First-principles data

When TiZr2HfN4 (Pmm2) is calculated with rSCAN (remark: doubtful: it includes the strain energy of another functional's geometry), the formation enthalpy is -1.97 eV/atom.
When As substituting for Se in Hg3SeTe2 (P3m1) (1 in 4) is calculated with LDA, the calculated electronic gap between occupied and empty levels is 0.000 eV.
When a thin film exposing the (001) face of AlN (about 10 Å thick, with B for the outermost Al) is calculated with r²SCAN+rVV10, the workfunction is 7.24 eV.
We ran PBEsol on a neutral O vacancy (4-fold site) in monoclinic HfO2 (P21/c) (24-atom cell) and found that its average outward displacement of the defect's nearest neighbors is -0.005 Å and its maximum atomic displacement in the host lattice is 0.048 Å.
When Sn2CaSrO6 (I-42m) is calculated with PBEsol (remark: doubtful), the direction-averaged hole mass m_h (harmonic mean) is 1.534 m0.
When the (11-20) surface of TiWC (P3m1) (6.0 Å film) is calculated with PBE, the workfunction is 3.67 eV.
We ran HSE06@PBE on the (11-20) surface of YNaOS (P3m1) (6.4 Å film) and found that its ionisation energy is 5.56 eV.
We ran LDA on the Al2CaSi2 (11-20) surface (P-3m1) (6.2 Å film) and found that its density of states N(E) averaged over approximately E_F ± 0.2 eV is 0.282 states/eV per atom.
When Au (Fm-3m) is measured, the vacancy formation energy is 0.98 eV (extrapolated to zero specimen radius, quenching). When a neutral monovacancy (V_Au) in Au (Fm-3m) (27-atom cell, from the pure elements) is calculated with PBE (remark: doubtful), the energy of formation is 1.03 eV.
When CdF2 (fluorite, Fm-3m) is measured, the electron affinity is 4 eV (single crystal, photoemission yield). When the fluorite CdF2 (111) surface (Fm-3m) (12.5 Å film) is calculated with revTPSS, the EA is 4.84 eV.
We ran PBE+D3(BJ) on YCl (R-3m) and found that its a is 3.683 Å, its length of lattice vector c is 27.96 Å, its ρ is 3.772 g/cc, its ⟨d_NN⟩ is 2.759 Å and its average interlayer spacing is 9.320 Å.
We ran PBEsol on the In3TeSeS (11-20) surface (P3m1) (6.2 Å film) and found that its ⟨d_NN⟩ is 2.720 Å, its film thickness t from the outermost nuclear positions is 4.611 Å and its shortest interatomic contact is 2.610 Å.